DFT results

Li$_{3}$TlIn$_{2}$O$_{6}$ in C2/m by HSE06 → calculated bandgap 3.03 eV
Nb$_{2}$Co$_{3}$Ir$_{3}$ in Pmmm by r²SCAN → calculated bandgap 0.00 eV
BaNd$_{2}$BeO$_{5}$ in P2$_{1}$/c by HSE06 (remark: 4f levels left out) → calculated bandgap 5.41 eV
TlCr$_{3}$V$_{2}$S$_{8}$ in Cm by HSE06 → calculated bandgap 1.66 eV